Crystal; Symmetry; measured; Method; Bulk modulus [GPa]
cubic perovskite CsCdF3; Pm-3m; bulk modulus = 63.31 GPa (perovskite (cubic), 298 K, adiabatic, ultrasonic pulse); GGA-PBE; 53